DFT results

At the r2SCAN+rVV10 level, Sn2TeS2 (Ama2) shows a volume of 28.0 A^3/atom.

According to DFT-r2SCAN, MgAl10O16 (R3m) has a volume of 9.3 A^3/atom.

At the DFT-r2SCAN level, Y3AlO6 (Pnnm) shows a volume of 11.5 A^3/atom.

According to DFT-r2SCAN, ZnSb4O9 (P2/c) has a volume of 13.2 A^3/atom.